r2SCAN gives the (11-20) NiAl6 surface [R-3m, #166] (5.6 Å thick film) an electronic DOS in a window of about ±0.2 eV centered on the Fermi energy of 0.393 states/eV per atom.

PBEsol gives the (0001) Ni2In3 surface [P-3m1, #164] (5.3 Å thick film) an electronic DOS in a window of about ±0.2 eV centered on the Fermi energy of 0.671 states/eV per atom.

r2SCAN gives the (101) diiron boride surface [I4/mcm, #140] (4.8 Å thick film) an electronic DOS in a window of about ±0.2 eV centered on the Fermi energy of 0.432 states/eV per atom, a spin polarisation of the electronic states near the Fermi level of -3.91 % and a largest single-site spin moment (m_max) of 2.693 Bohr magnetons.

PBEsol predicts that the (001) MoFe2B4 surface [Immm, #71] (18.8 Å thick film) has an electronic DOS in a window of about ±0.2 eV centered on the Fermi energy of 0.514 states/eV per atom, a spin polarisation of the electronic states near the Fermi level of -54.57 % and a largest single-site spin moment (m_max) of 1.633 Bohr magnetons.

PBEsol predicts that the (111) surface of L12 Ni3Mn [Pm-3m] (4.0 Å film) has an electronic DOS in a window of about ±0.2 eV centered on the Fermi energy of 1.188 states/eV per atom, a spin polarisation of the electronic states near the Fermi level of -50.73 % and a largest single-site spin moment (m_max) of 3.476 Bohr magnetons.

PBE gives the (100) RuCoNi surface [P21/m, #11] (8.7 Å thick film) an electronic DOS in a window of about ±0.2 eV centered on the Fermi energy of 1.577 states/eV per atom, a spin polarisation of the electronic states near the Fermi level of -17.75 % and a largest single-site spin moment (m_max) of 1.435 Bohr magnetons.

LDA predicts that the (10-10) surface of NaHg2 [P6/mmm] (17.9 Å film) has an electronic DOS in a window of about ±0.2 eV centered on the Fermi energy of 0.387 states/eV per atom.

PW91 gives the (010) Au2Ag surface [Immm, #71] (8.2 Å thick film) an electronic DOS in a window of about ±0.2 eV centered on the Fermi energy of 0.303 states/eV per atom.

r2SCAN predicts that Li2RhGa [F-43m] has an electronic DOS in a window of about ±0.2 eV centered on the Fermi energy of 0.310 states/eV per atom and a Fermi-surface average of vF of 8.246 10⁵ m/s.

LDA predicts that the (11-20) NiAgIn surface [P3m1, #156] (6.6 Å thick film) has an electronic DOS in a window of about ±0.2 eV centered on the Fermi energy of 0.602 states/eV per atom.

rVV10 predicts that the (010) HfZrTiN3 surface [Imm2, #44] (8.9 Å thick film) has an electronic DOS in a window of about ±0.2 eV centered on the Fermi energy of 0.492 states/eV per atom.

PBE gives a (010) slab of TiVS2 (slab thickness of about 12 Å, indexed in the ordered cell, Ti atoms nearest the surface replaced with Hf) an electronic DOS in a window of about ±0.2 eV centered on the Fermi energy of 0.719 states/eV per atom.

r2SCAN predicts that a (001) slab of PtCu2Al2 (~13 Å thick ({110} of the parent tetragonal lattice), outermost Cu replaced by Ag) has an electronic DOS in a window of about ±0.2 eV centered on the Fermi energy of 0.295 states/eV per atom.

LDA gives the (11-20) TiWC2 surface [R-3m, #166] (4.5 Å thick film) an electronic DOS in a window of about ±0.2 eV centered on the Fermi energy of 0.503 states/eV per atom.

LDA gives Nb2Mn [P-3m1] an electronic DOS in a window of about ±0.2 eV centered on the Fermi energy of 0.782 states/eV per atom and a Fermi-surface average of vF of 4.727 10⁵ m/s.

PBE predicts that the (10-10) L11 PtCu surface (5.5 Å thick film) has an electronic DOS in a window of about ±0.2 eV centered on the Fermi energy of 0.861 states/eV per atom.

PBEsol gives the (11-20) CoAg surface [P-6m2, #187] (6.7 Å thick film) an electronic DOS in a window of about ±0.2 eV centered on the Fermi energy of 1.141 states/eV per atom, a spin polarisation of the electronic states near the Fermi level of -75.80 % and a largest single-site spin moment (m_max) of 1.780 Bohr magnetons.

PBE+D3(BJ) gives an atomically thin sheet of MoVS4 [Pmmn, #59] (2L) an electronic DOS in a window of about ±0.2 eV centered on the Fermi energy of 0.529 states/eV per atom.

r2SCAN gives the (11-20) layered LiTiO2 surface (7.2 Å thick film) an electronic DOS in a window of about ±0.2 eV centered on the Fermi energy of 0.327 states/eV per atom.

r2SCAN gives the (010) TiNbGe4 surface [Amm2, #38] (3.7 Å thick film) an electronic DOS in a window of about ±0.2 eV centered on the Fermi energy of 0.559 states/eV per atom.

rSCAN gives PdNiGeSi [Pmn21, #31] an electronic DOS in a window of about ±0.2 eV centered on the Fermi energy of 0.257 states/eV per atom.

PBE gives the (11-20) VSiC2 surface [P3m1, #156] (6.3 Å thick film) an electronic DOS in a window of about ±0.2 eV centered on the Fermi energy of 0.459 states/eV per atom.

PBE gives CoPt2Ni [Pmmm] an electronic DOS in a window of about ±0.2 eV centered on the Fermi energy of 1.158 states/eV per atom, a Fermi-surface average of vF of 3.186 10⁵ m/s, a spin polarisation of the electronic states near the Fermi level of -50.25 % and a largest single-site spin moment (m_max) of 1.894 Bohr magnetons.

LDA predicts that the (10-10) surface of delta′-NbN [P63/mmc] (12.8 Å film) has an electronic DOS in a window of about ±0.2 eV centered on the Fermi energy of 0.475 states/eV per atom.

PBE gives Ag2CoSn [P4/nmm, #129] an electronic DOS in a window of about ±0.2 eV centered on the Fermi energy of 0.444 states/eV per atom.

revPBE gives beta-NiMn an electronic DOS in a window of about ±0.2 eV centered on the Fermi energy of 0.737 states/eV per atom, a spin polarisation of the electronic states near the Fermi level of -64.76 % and a largest single-site spin moment (m_max) of 3.445 Bohr magnetons.

revPBE+D3 gives the (100) epsilon-Au3In surface (9.4 Å thick film) an electronic DOS in a window of about ±0.2 eV centered on the Fermi energy of 0.371 states/eV per atom.

PBE predicts that the (110) CaF2-type cobalt disilicide surface (7.5 Å thick film) has an electronic DOS in a window of about ±0.2 eV centered on the Fermi energy of 0.631 states/eV per atom.

revPBE predicts that the (111) bcc iron surface (11.3 Å thick film) has an electronic DOS in a window of about ±0.2 eV centered on the Fermi energy of 1.137 states/eV per atom, a spin polarisation of the electronic states near the Fermi level of 22.46 % and a largest single-site spin moment (m_max) of 2.745 Bohr magnetons.

r2SCAN+rVV10 gives beta-molybdenum monoboride an electronic DOS in a window of about ±0.2 eV centered on the Fermi energy of 0.424 states/eV per atom and a Fermi-surface average of vF of 6.081 10⁵ m/s.

rev-vdW-DF2 predicts that an atomically thin sheet of CuAlPBr [R3m, #160] (4L) has an electronic DOS in a window of about ±0.2 eV centered on the Fermi energy of 0.459 states/eV per atom.

PBEsol gives the (110) surface of L10 AuAg [P4/mmm] (4.1 Å film) an electronic DOS in a window of about ±0.2 eV centered on the Fermi energy of 0.327 states/eV per atom.